First-principles data

| compound | space group | system | method | remark | result |
|---|---|---|---|---|---|
| trigonal SnIn₂Bi₃Au₃ | P3m1 | (0001) in-plane biaxial strain of +2% | PBE | - | electronic density of states near the Fermi level (within about 0.2 eV) 0.453 states/eV per atom; mean in-plane normal stress in the tension-positive convention 1.081 GPa |
| orthorhombic ZnPdPtCo | Pmm2 | (100) in-plane biaxial strain of +1% | PBE | - | magnetic moment 0.59 μ_B/atom |
| hexagonal TiSi₃O₈ | P-6m2 | P-6m2 chemical order, 30% hetero-pairs | PBEsol | - | total energy minus that of the P3m1 configuration in which 50% of pairs are unlike 1.504 meV/atom |
| rhombohedral NbZr₄N₅ | R-3m | - | SevenNet-l3i5 (machine-learned potential) | - | enthalpy of formation -1.56 eV per atom |
| rhombohedral HgIr₄Mn₂Ge | R-3m | (0001) in-plane biaxial strain of +3% | PBE | - | electronic density of states near the Fermi level (within about 0.2 eV) 0.624 states/eV per atom; spin polarisation of the electronic states near the Fermi level 84.54 %; largest single-site spin moment (m_max) 3.489 μ_B; E_strain 29.20 meV/atom; mean in-plane normal stress in the tension-positive convention 10.03 GPa |
| Pb4SnS3Se2 | I4mm | +0.5% uniaxial strain along [100] | PET-OMat-S (machine-learned potential) | - | cell volume per atom 28.0 Å³/atom |
| trigonal VTiHfN₃ | P3m1 | (11-20) in-plane biaxial strain of +0.8% | PBE | doubtful | length of lattice vector a 3.089 Å; lattice parameter c 7.434 Å; ρ 8.689 g cm⁻³; ⟨d_NN⟩ 2.143 Å; shortest bond length from V to its first coordination sphere 2.107 Å; d_max from V to its first coordination shell 2.156 Å |
| monoclinic Al₂GaInP₄ | Cm | (001) in-plane biaxial strain of -3% | GFN1-xTB (tight binding) | - | E_strain 15.46 meV/atom; mean in-plane normal stress in the tension-positive convention -3.736 GPa |